DFT results

r2SCAN+rVV10 run on trigonal Pr2H2I3Br (space group P3m1, #156) finished: distance to the next valence band = 0.16 eV
r2SCAN+rVV10 run on rhombohedral CaMgPBr (space group R-3m, #166) finished: distance to the next valence band = 0.00 eV
r2SCAN+rVV10 run on orthorhombic Ba4SrS5 (space group Immm, #71) finished: distance to the next valence band = 0.00 eV
r2SCAN+rVV10 run on monoclinic Sr2OIBr (space group C2/m, #12) finished: distance to the next valence band = 0.00 eV
r2SCAN+rVV10 run on orthorhombic Sc2PoS2 (space group Immm, #71) finished: distance to the next valence band = 0.65 eV
r2SCAN run on triclinic Sr6Ta2O11 (space group P1, #1) finished: distance to the next valence band = 0.00 eV
r2SCAN+rVV10 run on monoclinic Y2NBr2Cl (space group C2/m, #12) finished: distance to the next valence band = 0.39 eV
r2SCAN run on AgHg2PO4 (space group Pbam) finished: distance to the next valence band = 0.64 eV
r2SCAN+rVV10 run on orthorhombic Rb2BaCdAs2 (space group Pmc21, #26) finished: distance to the next valence band = 0.04 eV
r2SCAN+rVV10 run on C8H4F4N2O (space group P-1) finished: distance to the next valence band = 0.00 eV
r2SCAN+rVV10 run on orthorhombic C4H3CuI2N2 (space group P212121, #19) finished: distance to the next valence band = 0.00 eV
r2SCAN+rVV10 run on Rb2ZnTiS4 (space group Fddd) finished: distance to the next valence band = 0.00 eV
r2SCAN run on tetragonal LiAcPH (space group P4/nmm, #129) finished: distance to the next valence band = 0.00 eV
r2SCAN+rVV10 run on Tl2ZnSnSe4 (space group I-42m) finished: distance to the next valence band = 0.87 eV
r2SCAN+rVV10 run on triclinic ZnS2O6·6H2O (space group P-1, #2) finished: distance to the next valence band = 0.11 eV
r2SCAN run on hexagonal BaAl(BO3)F2 (space group P-62c, #190) finished: distance to the next valence band = 0.00 eV
r2SCAN run on orthorhombic NaIn2F7 (space group Cmmm, #65) finished: distance to the next valence band = 0.03 eV
r2SCAN run on Ho3SbO3 (space group C2/m) finished: distance to the next valence band = 0.07 eV
r2SCAN+rVV10 run on rhombohedral Rb3Tb3TeS8 (space group R-3m, #166) finished: distance to the next valence band = 0.51 eV
r2SCAN+rVV10 run on CaSe4Br6 (space group P-1) finished: distance to the next valence band = 0.10 eV
r2SCAN+rVV10 run on monoclinic C6H16Cl2GeN8 (space group C2/c, #15) finished: distance to the next valence band = 0.00 eV
r2SCAN run on tetragonal Ba3Tm2O5Cl2 (space group I4/mmm, #139) finished: distance to the next valence band = 0.00 eV
r2SCAN+rVV10 run on trigonal CsLi2AcBi2 (space group P-3m1, #164) finished: distance to the next valence band = 0.00 eV
r2SCAN run on tetragonal RbAlF4 (space group I4/mcm, #140) finished: distance to the next valence band = 0.00 eV